Calculated properties

At the r2SCAN on HSE06 geometries level, C incorporated on the Si sublattice adjacent to the K interstitial in quartz (silicon(IV) oxide) in #154 (charge 0, spin 1/2, about C1 symmetry, nucleus: K with 7 O at 2.35 to 2.80 Å and 1 C at 3.04 Å, part of the defect, 3.04 Å from the atom with the most spin) (remark: the isotropic part lacks core polarization) shows a Fermi contact hyperfine coupling of ³⁹K of 3.96 MHz and an anisotropic ³⁹K hyperfine constant b (A∥ = a + 2b) of 0.23 MHz.